clean InP(110) slab, band of the symmetric C-H stretch of CH3 bonded to Si (3 modes per cell) at the reacting site after the step SiMe3(NMe2) → SiMe3* + NMe2*, in-plane cell area of 1.5 nm²
functional: rev-vdW-DF2
remark: not checked against measurements; the product may have lower forms
IR intensity per cell with the field normal to the surface: 3.2 km/mol

hydroxylated wurtzite ZnO(0001), with 5.6 bridging OH per nm², band of the Zn-O stretch of O bonded to Hf and Zn (mixed with the Zn-O stretch of OH bonded to Hf and Zn; one mode per cell) at the reacting site after the step O-H* + HfCl4 → O-HfCl3* + HCl, 1.1 nm² cell
functional: r²SCAN+rVV10
remark: not checked against measurements; the slab has an unscreened polarization field; the product may have lower forms
IR intensity per cell with the field normal to the surface: 17 km/mol

Si(110) slab with H atoms on the remaining surface sites, band of the Si-H stretch of SiH bonded to three Si (one mode per cell) at the reacting site after the step Ge2H6(g) → Ge2H5* + H* (at two bonded surface atoms (bare Si and bare Si)), in-plane cell area of 1.3 nm²
functional: rev-vdW-DF2
remark: not checked against measurements; the product may have lower forms
IR intensity per cell with the field normal to the surface: 7.6 km/mol

α-cristobalite SiO₂(101) slab bearing 4.9 single silanols (≡Si-OH) per square nanometer of surface, band of the antisymmetric Si-Cl stretch of Cl bonded to Si (2 modes per cell) at the reacting site after the step O-SiMe3* + SiCl4 → O-SiCl3* + SiMe3Cl (earlier: SiMe3(NMe2) binds at O-H and loses NMe2 as HNMe2), in-plane cell area of 1.6 nm²
functional: PBEsol
remark: not checked against measurements; the product may have lower forms
IR intensity per cell with the field normal to the surface: 0.6 km/mol

ruthenium(0001) carrying a quarter monolayer of oxygen in hcp hollows, (2×2), band of the symmetric Ti-N stretch of N bonded to two C and Ti (one mode per cell) at the reacting site after the step Ti(NMe2)4 → Ti(NMe2)3* + NMe2*, in-plane cell area of 1.0 nm²
functional: rev-vdW-DF2
remark: not checked against measurements; the product may have lower forms
IR intensity per cell with the field normal to the surface: 6.6 km/mol

Ge(111), with one H on each top Ge atom, band of the rock of CH3 bonded to Si (mixed with the antisymmetric Si-C stretch of CH3 bonded to Si; the 2nd highest in wavenumber of 3 such; 2 modes per cell) at the reacting site after the step Ge-H* + SiMe3(NMe2) → Ge-SiMe3* + HNMe2, 1.2 nm² cell
functional: PBEsol
remark: not checked against measurements; the product may have lower forms
IR intensity per cell with the field normal to the surface: 0.0 km/mol

AlN(10-10), with one OH on each top Al and one H on each top N, band of the N-H stretch of weakly hydrogen-bonded NH bonded to three Al (2 modes per cell) at the reacting site before the step O-H* + MoO2Cl2 → O-MoO2Cl* + HCl, 0.9 nm² cell
functional: r²SCAN+rVV10
remark: not checked against measurements
IR intensity per cell with the field normal to the surface: 31 km/mol

β-Si₃N₄(0001) covered with NH₂ (6.0 nm⁻²) and NH (6.0 nm⁻²), band of the Si-N stretch of NH bonded to Hf and Si (one mode per cell) at the reacting site after the step N-H* + Hf(NEtMe)4 → N-Hf(NEtMe)3* + HNEtMe, in-plane cell area of 1.5 nm²
functional: PBEsol
remark: not checked against measurements; the product may have lower forms; rough, from few k-points
sum of the two in-plane components of the infrared intensity per cell: 110 km/mol

amorphous InGaZnO₄ surface with 6.9 OH groups per nm², band of the Ga-O stretch of O bonded to Ga and Zn (mixed with the motion of the slab's own bonds; Zn-O stretch of O bonded to Ga and Zn; one mode per cell) at the reacting site after the step O-H* + O-ZnEt* → (O)2Zn* + C2H6 (earlier: ZnEt2 binds at O-H and loses Et as C2H6), in-plane cell area of 1.2 nm²
functional: r²SCAN+rVV10
remark: not checked against measurements; one small patch, and a learned potential made the glass; the product may have lower forms
IR intensity per cell with the field normal to the surface: 24 km/mol

zinc-blende ZnS(110), with one H2S for each top Zn, a third of them split into SH and H, band of the wag of SH2 bonded to Zn (the lower in wavenumber of 2 such; 2 modes per cell) at the reacting site before the step S-H* + SiMe3(NMe2) → S-SiMe3* + HNMe2, 1.2 nm² cell
functional: r²SCAN+rVV10
remark: not checked against measurements
IR intensity per cell with the field normal to the surface: 3.0 km/mol

bare molybdenum (110) substrate, band of the rock of NH2 bonded to two Mo (one mode per cell) at the reacting site after the step NH3 → NH2* + H* (NH3 dissociates at a bond to H), in-plane cell area of 1.1 nm²
functional: rev-vdW-DF2
remark: not checked against measurements; the product may have lower forms
IR intensity per cell with the field normal to the surface: 0.0 km/mol

GaAs(110) passivated with one OH group on every outermost Ga and one H atom on every outermost As, band of the symmetric C-H stretch of CH3 bonded to Si (3 modes per cell) at the reacting site after the step O-H* + SiMe3(NMe2) → O-SiMe3* + HNMe2, in-plane cell area of 1.4 nm²
functional: r²SCAN+rVV10
remark: not checked against measurements; the product may have lower forms
IR intensity per cell with the field normal to the surface: 1.0 km/mol